When the reaction Ru(cymene)(chd·H)* + H2 → Ru(chd·H)(H2)* + cymene (with the co-reactant's H-H bond parted) on amorphous Ta2O5 with 4.7 OH per nm², carrying the product of O-H* + Ru(cymene)(chd) → O-Ru(cymene)(chd·H)* (1.27 nm² cell, gas at 10 Pa) is calculated with transition-state theory on rev-vdW-DF2//r²SCAN+rVV10 (remark: not checked against measurements; a lower path may exist; an approximate top, which may be no true saddle; an unconfirmed saddle; one patch of a glass that a learned potential made; the slab has a lower form; with estimated vibrations), the log₁₀ of the net reaction rate per surface site (s⁻¹) at 150 °C, side reactions ignored is -9.8, the log₁₀ of the net reaction rate per surface site (s⁻¹) at 250 °C, side reactions ignored is -7.3, the log₁₀ of the net reaction rate per surface site (s⁻¹) at 350 °C, side reactions ignored is -5.6 and the log₁₀ of the net reaction rate per surface site (s⁻¹) at 450 °C, side reactions ignored is -4.3.
We ran HSE06-D3(BJ)//r²SCAN+rVV10 on the reaction [C4H9S]* + HfCl4 → Cl* + [C4H9S]HfCl3* at a full inhibitor layer of butanethiol (bound by BuSH + OH* → C4H9S* + H2O; 3.8 per nm²) on hydroxylated monoclinic HfO2(-111), with 2.3 terminal OH and 2.3 bridging OH per nm² (1.31 nm² cell) (remark: not checked against measurements) and found that its reaction energy including product desorption, relative to the separated reactants is 0.59 eV.
When H2 adsorbed on model native oxide of W (amorphous WO3, 4.1 OH per nm²) bearing O-MoOCl3* from O-H* + MoOCl4 → O-MoOCl3* + HCl (simulation cell cross-section 1.46 nm²) is calculated with transition-state theory on r²SCAN+rVV10 (remark: not checked against measurements; one patch of a glass that a learned potential made; the precursor's own reaction is doubtful; the reference surface relaxed to a lower form), the Arrhenius E_des for intact molecular desorption at 250 °C is 0.02 eV, the log10 of the pre-exponential factor for molecular desorption in s⁻¹ at 250 °C is 12.9, the common logarithm of k_des in s⁻¹ for the molecularly adsorbed species leaving intact at 150 °C is 12.7, the common logarithm of k_des in s⁻¹ for the molecularly adsorbed species leaving intact at 250 °C is 12.8, the common logarithm of k_des in s⁻¹ for the molecularly adsorbed species leaving intact at 350 °C is 12.8 and the common logarithm of k_des in s⁻¹ for the molecularly adsorbed species leaving intact at 450 °C is 12.8.
We ran rev-vdW-DF2//r²SCAN+rVV10 on the reaction [C5H4N]H* + Ru(EtCp)2 → [C5H4N]Ru(EtCp)* + EtCpH (Ru(EtCp)2 = bis(ethylcyclopentadienyl)ruthenium) at a full inhibitor layer of pyridine (bound by pyridine → C5H4N* + H*; 2.0 per nm²) on Mo native oxide, modeled as a-MoO3 with 4.1 OH/nm² (simulation cell cross-section 1.46 nm²) (remark: not checked against measurements; a structure isn't fully relaxed; from a constrained structure, not a true saddle; its electronic state is in doubt; one patch of a glass that a learned potential made) and found that its apparent barrier (transition state vs. separated reactants) is 2.15 eV and its surface reaction barrier starting from the adsorbed state is 3.12 eV.